crystal, functional, remark, thermodynamic energy threshold E_thr at 0 K [eV]
gas-phase dissociative electron attachment e⁻ + TeH(SMe) → Te(SMe)⁻ + H, PBE0-D3(BJ)//ωB97X-D3(BJ), not checked against measurements, 0.60
gas-phase dissociative electron attachment e⁻ + SiMe3(OiPr) → SiMe3⁻ + OiPr, ωB97M-V//ωB97X-D3(BJ), not checked against measurements, 4.24
SnCl2⁻ + OH channel of dissociative attachment to SnCl2(OH) in the gas phase, r2SCAN-D4//ωB97X-D3(BJ), not checked against measurements, 0.29
gas-phase electron-impact dissociative ionization e + SnFI → SnI⁺ + F + 2e, B2GP-PLYP-D3(BJ)//ωB97X-D3(BJ), not checked against measurements, 11.86
gas-phase dissociative ionization e⁻ + AsH2(NEt2) → AsH(NEt2)⁺ + H + 2 e⁻, B2GP-PLYP-D3(BJ)//ωB97X-D3(BJ), not checked against measurements, 9.19
formation of the SnH3⁺/Br⁻ ion pair in electron collisions with free SnH3Br molecules, CCSD(T)//ωB97X-D3(BJ), not checked against measurements, 7.73
the gas-phase ion-pair formation e⁻ + SiCl2(NHMe2) → SiCl2⁻ + HNMe2⁺ + e⁻, r2SCAN-D4//ωB97X-D3(BJ), not checked against measurements, 7.82
the gas-phase dissociative electron attachment e⁻ + SbCl2Br → SbClBr⁻ + Cl, PBE0-D3(BJ)//ωB97X-D3(BJ), not checked against measurements; a ground state's spin is unsure, 1.42